GeBi2Te4, neutral tellurium on the bismuth site in a sheet, 28-atom host supercell; PBE; vacuum work function: 4.71 eV
nickel, slab cut parallel to the (111) plane, roughly 12 Å in thickness, outermost Ni sites occupied by Cu; PBE; vacuum work function: 4.90 eV
damiaoite (PtIn2), (1 1 1) surface, t_film = 18.7 Å; PBE; vacuum work function: 4.04 eV
TaNbN2 (#44), (1 0 0) surface, t_film = 7.3 Å; LDA; vacuum work function: 4.47 eV
TaWMo (#42), (1 1 0) surface, t_film = 6.6 Å; PBE; vacuum work function: 3.99 eV
Ni2P2S3Te3 (#8), atomically thin sheet, 2L; rev-vdW-DF2 (remark: doubtful); vacuum work function: 4.86 eV
FeNiB2 (#31), (0 1 0) surface, t_film = 15.6 Å; PBE (remark: doubtful); vacuum work function: 4.46 eV
barium monosilicide (#63), (0 0 1) surface, t_film = 10.2 Å; PBEsol; vacuum work function: 2.56 eV
Ni2GeSi, slab cut parallel to the (100) plane, roughly 9 Å in thickness, outermost Ge sites occupied by Ti; PBEsol; vacuum work function: 3.78 eV
RuIrGeSi (#99), (1 1 0) surface, t_film = 6.2 Å; PBEsol; vacuum work function: 4.94 eV
Sc3CoC4 (Immm), (010) surface, 6.4 Å film; PBEsol; vacuum work function: 4.12 eV
Ni4GeSi, (010) film, about 10 Å thick (on the ordered crystal's own axes), with Sn for the outermost Ge; PBEsol; vacuum work function: 4.53 eV
face-centered cubic magnesium metal, (0 0 1) surface, t_film = 11.3 Å; PBEsol; vacuum work function: 3.56 eV [experimental value: Mg (P63/mmc): work function = 3.7 eV (approximate value)]
Li, (0001) film, about 10 Å thick, with Au for the outermost Li; PBE; vacuum work function: 4.59 eV
Ag2CuSn (#59), (1 0 0) surface, t_film = 7.1 Å; PBE; vacuum work function: 4.41 eV
niobium phosphide (#109), (1 1 0) surface, t_film = 4.7 Å; PBEsol; vacuum work function: 4.70 eV